Calculated properties

Ag12Zn3Ga (P4/mmm)
functional: r2SCAN
mean Bader basin volume (Ag): 17.4 Å³
mean Bader basin volume (Zn): 13.8 Å³
mean Bader basin volume (Ga): 15.6 Å³